With r²SCAN, we obtain for the 193Ir Mössbauer resonance in IrOTi3 (I4/mcm) an Ir Mössbauer ΔE_Q of -0.60 mm/s, an electric field gradient V_zz at Ir of -3.89 ×10²¹ V/m² and an EFG asymmetry parameter η at the Ir site of 0.08.
Calculations on the 197Au Mössbauer resonance in Au2IrLa3Mg3 (P-62m) with r²SCAN yield an Au Mössbauer ΔE_Q of 2.34 mm/s, an electric field gradient V_zz at Au of 22.1 ×10²¹ V/m² and an EFG asymmetry parameter η at the Au site of 0.00.
With r²SCAN, we obtain for the 193Ir Mössbauer resonance in CaIrZn (C2/m) an Ir Mössbauer ΔE_Q of -0.58 mm/s, an electric field gradient V_zz at Ir of -3.36 ×10²¹ V/m² and an EFG asymmetry parameter η at the Ir site of 0.84.
Calculations on the 193Ir Mössbauer resonance in FeGa4IrY2 (Amm2) with r²SCAN yield an Ir Mössbauer ΔE_Q of 2.24 mm/s, an electric field gradient V_zz at Ir of 13.6 ×10²¹ V/m² and an EFG asymmetry parameter η at the Ir site of 0.63.
Calculations on the 193Ir Mössbauer resonance in CrIrTi2 (P4/mmm) with r²SCAN yield an Ir Mössbauer ΔE_Q of 3.09 mm/s, an electric field gradient V_zz at Ir of 20.0 ×10²¹ V/m² and an EFG asymmetry parameter η at the Ir site of 0.00.
With r2SCAN+rVV10, we obtain for the 197Au Mössbauer resonance in AuPuRbS3 (Cmcm) an Au Mössbauer ΔE_Q of -2.39 mm/s, an electric field gradient V_zz at Au of -22.3 ×10²¹ V/m² and an EFG asymmetry parameter η at the Au site of 0.27.
Calculations on the 193Ir Mössbauer resonance in Ir2TaTi3 (P4/mmm) with r²SCAN yield an Ir Mössbauer ΔE_Q of -2.92 mm/s, an electric field gradient V_zz at Ir of -18.9 ×10²¹ V/m² and an EFG asymmetry parameter η at the Ir site of 0.00.
Calculations on the 193Ir Mössbauer spectrum of BaIr3Sn2 (P6/mmm) with r²SCAN yield an Ir Mössbauer ΔE_Q of 0.70 mm/s, an electric field gradient V_zz at Ir of 4.56 ×10²¹ V/m² and an EFG asymmetry parameter η at the Ir site of 0.04.